First-principles data

LDA+SOC gives Pb2BiNbO6 (P4/mmm) a DOS within ~0.2 eV of E_F of 0.294 states/eV per atom.
mBEEF gives Li2CaS2 (No. 164) an electron effective mass of 0.75 m₀.
PBEsol predicts that NiPd2V (No. 123) (at the lattice parameters of VPd2Au) has a softest optical mode frequency at q = 0 (negative if unstable) of 80.33 cm^-1.
r2SCAN predicts that TiSrLi2O4 (No. 121) has a softest optical mode frequency at q = 0 (negative if unstable) of 180.9 cm^-1, a direction-averaged optical dielectric constant of 3.431, a long-wavelength refractive index n_∞ averaged over polarisation directions of 1.852 and a refractive index difference n_e − n_o of 0.027.
r2SCAN+SOC gives In2CdCu2Se5 (No. 8) a ΔE_f of -0.59 eV per atom.
PET-OMat-S (machine-learned potential) predicts that RhPdZnGa (P4mm) has a G_Hill of 51.37 GPa, a Young's modulus (Voigt–Reuss–Hill average) of 138.6 GPa, a C11 of 194.8 GPa, a C12 of 137.9 GPa, a C13 of 131.3 GPa and a C33 of 190.5 GPa.
r2SCAN gives MgPtNiAl (F-43m) a DOS within ~0.2 eV of E_F of 0.482 states/eV per atom, an average v_F of 6.706 10⁵ m/s, an orientationally averaged unscreened plasma frequency of 7.136 eV and a ρ × λ (directional average) of 7.690 10⁻¹⁶ Ω m².
LDA predicts that ZrHf3O (No. 221) has a DOS within ~0.2 eV of E_F of 0.660 states/eV per atom.
HSE03 gives AlNbTaTi (No. 216) a DOS within ~0.2 eV of E_F of 0.692 states/eV per atom and an average v_F of 4.039 10⁵ m/s.
PET-MAD-S 1.6+D3(BJ) (machine-learned potential) predicts that In2Ca2Se5 (No. 164) has a C44 of 10.11 GPa and a polycrystalline Poisson's ratio ν (Hill average) of 0.320.
PBEsol predicts that 10H-SiC (No. 156) (uniaxially strained by +1% along [0001], zero transverse strain) has a softest optical mode frequency at q = 0 (negative if unstable) of 89.08 cm^-1, a direction-averaged optical dielectric constant of 7.218, a long-wavelength refractive index n_∞ averaged over polarisation directions of 2.687 and a refractive index difference n_e − n_o of 0.065. When unstrained SiC (3C, F-43m) is measured, the electronic permittivity is 6.52 (index squared extrapolated to zero photon energy, refractive index extrapolation). When unstrained SiC (hexagonal (synthetic moissanite), P63mc) is measured, the size of the birefringence is 0.043 (single crystal, at 589 nm). When unstrained SiC (α, P63mc) is measured, the refractive index is 2.68.
MACE-MPA-0 (machine-learned potential) predicts that RuRhZnSn (F-43m) has a softest optical mode frequency at q = 0 (negative if unstable) of 159.7 cm^-1.